First-principles data

When substitutional N on the O site paired with substitutional Ca on the Al site in alpha-Al2O3 (R-3c) (charge +1, spin 1/2, about C1 symmetry, nucleus: O with 3 Al at 1.85 to 2.13 Å, 2.18 Å from the atom with the most spin) is calculated with HSE06 (remark: this charge is never the stable one), the principal ¹⁷O hyperfine value (smallest in size) is -54.6 MHz, the principal ¹⁷O hyperfine value (middle in size) is -55.4 MHz, the principal ¹⁷O hyperfine value (largest in size) is -182 MHz and the core-polarization part of the isotropic ¹⁷O hyperfine coupling is 34.9 MHz. When Ba on Hf's site next to interstitial Cu in monoclinic HfO2 (P21/c) (charge +1, spin 1, about C1 symmetry, nucleus: O with 1 Cu at 1.93 Å and 3 Hf at 2.11 to 2.22 Å, 1.93 Å from the atom with the most spin) is calculated with HSE06, the principal ¹⁷O hyperfine value (smallest in size) is -11.5 MHz, the principal ¹⁷O hyperfine value (middle in size) is -11.7 MHz, the principal ¹⁷O hyperfine value (largest in size) is -36.4 MHz and the core-polarization part of the isotropic ¹⁷O hyperfine coupling is 6.57 MHz. We ran HSE06 on substitutional Ga on the Zr site paired with substitutional F on the O site in m-ZrO2 (charge -1, spin 1/2, on the O site with 3 Zr at a mean 2.09 Å, about C1 symmetry, nucleus: O with 1 Ga at 2.04 Å and 3 Zr at 2.13 to 2.25 Å, 2.04 Å from the atom with the most spin) (remark: this charge is never the stable one) and found that its principal ¹⁷O hyperfine value (smallest in size) is -48.1 MHz, its principal ¹⁷O hyperfine value (middle in size) is -48.4 MHz, its principal ¹⁷O hyperfine value (largest in size) is -59.9 MHz and its core-polarization part of the isotropic ¹⁷O hyperfine coupling is 2.06 MHz.